First-principles data

With r2SCAN on HSE06 geometries, we obtain for interstitial Ca in diamond cubic Si (Fd-3m) (charge +1, spin 1/2, about C3v symmetry, nucleus: Si with 4 Si at 2.35 to 2.36 Å, 8.07 Å from the atom with the most spin, mean of 6 alike) (remark: probably depends on the cell's size; the isotropic part lacks core polarization) an isotropic ²⁹Si hyperfine coupling a of -13.6 MHz and an axial ²⁹Si hyperfine coupling b (A∥ = a + 2b) of -0.19 MHz. With HSE06, we obtain for a complex of a silicon vacancy defect and a hydrogen interstitial (Vac(Si)–Hᵢ) in 3C-silicon carbide (F-43m, no. 216) (3C polytype, charge -1, spin 1, about C3v symmetry, nucleus: Si with 4 C at 1.83 to 1.91 Å, 1.83 Å from the atom with the most spin, mean of 3 alike) (remark: the isotropic part lacks core polarization) an isotropic ²⁹Si hyperfine coupling a of 12.9 MHz and an axial ²⁹Si hyperfine coupling b (A∥ = a + 2b) of 0.10 MHz.